Simulation summary

At the r²SCAN level, CoNi7 (No. 187) shows a Re εr at 633 nm wavelength of -18 and an imaginary part of the dielectric constant at a wavelength of 633 nm of 25.
At the r²SCAN level, MnPd2Zn (No. 139) shows a Re εr at 633 nm wavelength of -4.3 and an imaginary part of the dielectric constant at a wavelength of 633 nm of 28.
At the r²SCAN level, MgHfIrPd (F-43m) shows a Re εr at 633 nm wavelength of -6.2 and an imaginary part of the dielectric constant at a wavelength of 633 nm of 8.3.
At the r²SCAN level, MgMn2RuC (No. 123) shows a Re εr at 633 nm wavelength of 2.7 and an imaginary part of the dielectric constant at a wavelength of 633 nm of 15.
According to r²SCAN, Y4N3F (No. 65) has a Re εr at 633 nm wavelength of -3.1 and an imaginary part of the dielectric constant at a wavelength of 633 nm of 2.8.
According to r²SCAN, Pd2InGe (P21/m) has a Re εr at 633 nm wavelength of -6.7 and an imaginary part of the dielectric constant at a wavelength of 633 nm of 12.
According to r²SCAN+rVV10, Bi2Te (No. 141) has a Re εr at 633 nm wavelength of -7.8 and an imaginary part of the dielectric constant at a wavelength of 633 nm of 22.
At the r²SCAN level, BaNi3 (No. 194) shows a Re εr at 633 nm wavelength of -0.17 and an imaginary part of the dielectric constant at a wavelength of 633 nm of 15.
At the r²SCAN level, Mg2Co3P (No. 194) shows a Re εr at 633 nm wavelength of 1.7 and an imaginary part of the dielectric constant at a wavelength of 633 nm of 20.
According to r²SCAN, ZrCrAs2 (No. 164) has a Re εr at 633 nm wavelength of 1.0 and an imaginary part of the dielectric constant at a wavelength of 633 nm of 12.
According to r²SCAN+rVV10, Na3Sr2YbBi3 (No. 38) has a Re εr at 633 nm wavelength of 16 and an imaginary part of the dielectric constant at a wavelength of 633 nm of 4.3.
At the r²SCAN level, TiVFeRu (No. 99) shows a Re εr at 633 nm wavelength of 10 and an imaginary part of the dielectric constant at a wavelength of 633 nm of 29.